First-principles data

When intermetallic WMoRh3Al7 in #149 is calculated with r2SCAN meta-GGA, the atomic volume is 14.6 Å³/atom.